{"formula": "GaAl3P4", "sg": "P-43m", "case": "interstitial Si, an ordered alloy, in the growth that favours it most, with chemical potentials relative to the elements of 0 eV for Si", "xc": "r²SCAN with HSE06 band edges", "remark": "a lower state may be missing; the defect may not keep this charge in a larger cell; not checked against measurements", "E_f(q = -2, E_F = E_VBM) [eV]": 8.89}
{"formula": "argutite (GeO2)", "case": "Au_i, dopant-favourable growth limit, μ_Au − μ_Au(elemental) = 0 eV", "xc": "r²SCAN with HSE06 band edges", "remark": "a lower state may be missing; an unsure finite-size correction; not checked against measurements", "E_f(q = +5, E_F = E_VBM) [eV]": 2.19, "E_f(q = +4, E_F = E_VBM) [eV]": 2.33, "E_f(q = +3, E_F = E_VBM) [eV]": 3.06}